[LDA on PBEsol geometries] CoAl (cobalt aluminide) [Pm3̄m], randomly located aluminum vacancy defects (V_Al), 11.8 per 100 lattice sites, or 24% of the Al sites, begun with parallel moments (remark: not fully relaxed): average magnitude of the atomic magnetic moments = 0.15 Bohr magnetons, largest local magnetic moment magnitude = 1.51 Bohr magnetons